{"compound": "monoclinic Mg(ClO4)2·2H2O", "space_group": "C2/m", "method": "r2SCAN+rVV10", "net magnetic moment μ [μB per atom]": 0.00}
{"compound": "BaRhF6", "space_group": "R-3m", "method": "DFT (r2SCAN)", "net magnetic moment μ [μB per atom]": 0.12}
{"compound": "zinc-blende GaP", "space_group": "F-43m", "method": "hybrid DFT (HSE06)", "net magnetic moment μ [μB per atom]": 0.00}
{"compound": "monoclinic CuCoF6", "space_group": "C2/c", "method": "r2SCAN+U", "net magnetic moment μ [μB per atom]": 0.25}
{"compound": "orthorhombic TaWB", "space_group": "Cmcm", "method": "DFT (PBE)", "net magnetic moment μ [μB per atom]": 0.00}
{"compound": "LiMnO4", "space_group": "Cmcm", "method": "r2SCAN+U", "net magnetic moment μ [μB per atom]": 0.00}
{"compound": "Dy2ReOsB4", "space_group": "Pmc21", "method": "DFT (PBE)", "remark": "4f moments left out", "net magnetic moment μ [μB per atom]": 0.00}
{"compound": "monoclinic Ag5Zn2Fe3O10", "space_group": "C2/m", "method": "DFT (r2SCAN)", "net magnetic moment μ [μB per atom]": 0.65}
{"compound": "copper(I) bromide-IV", "method": "r2SCAN+D4", "net magnetic moment μ [μB per atom]": 0.00}
{"compound": "Lu2(CN2)3", "space_group": "R32", "method": "DFT (r2SCAN)", "net magnetic moment μ [μB per atom]": 0.00}
{"compound": "Cs2Zn3GeSb4", "space_group": "C222", "method": "DFT (r2SCAN)", "net magnetic moment μ [μB per atom]": 0.00}
{"compound": "Zr2CuZn3", "space_group": "P6/mmm", "method": "DFT (PBE)", "net magnetic moment μ [μB per atom]": 0.00}
{"compound": "tetragonal LiVO2", "space_group": "I41/amd", "method": "r2SCAN+U", "net magnetic moment μ [μB per atom]": 0.00}
{"compound": "wolframite-type GaTaO4", "space_group": "P2/c", "method": "HSEsol", "net magnetic moment μ [μB per atom]": 0.00}
{"compound": "Ra2BiPaO6", "space_group": "I4/m", "method": "DFT (r2SCAN)", "net magnetic moment μ [μB per atom]": 0.00}
{"compound": "monoclinic Tl6Ca2O5", "space_group": "C2/m", "method": "r2SCAN+rVV10", "net magnetic moment μ [μB per atom]": 0.00}
{"compound": "orthorhombic WCr2MnB4", "space_group": "Imm2", "method": "DFT (PBE)", "net magnetic moment μ [μB per atom]": 0.00}
{"compound": "rhombohedral Co3GaSnS2", "space_group": "R-3m", "method": "DFT (PBE)", "net magnetic moment μ [μB per atom]": 0.00}
{"compound": "W9O25Cl4", "space_group": "P-1", "method": "DFT (r2SCAN)", "net magnetic moment μ [μB per atom]": 0.00}
{"compound": "orthorhombic copper(II) chromate", "space_group": "Cmcm", "method": "DFT (r2SCAN)", "net magnetic moment μ [μB per atom]": 0.00}
{"compound": "NiFeOF3", "space_group": "Pmmm", "method": "r2SCAN+U", "net magnetic moment μ [μB per atom]": 0.00}
{"compound": "orthorhombic Mn2CoSb2", "space_group": "Ibam", "method": "DFT (r2SCAN)", "net magnetic moment μ [μB per atom]": 1.77}
{"compound": "IrSBr5", "space_group": "P-1", "method": "DFT-LDA", "net magnetic moment μ [μB per atom]": 0.00}
{"compound": "RbNaNiAs2", "space_group": "Cmcm", "method": "DFT (r2SCAN)", "net magnetic moment μ [μB per atom]": 0.00}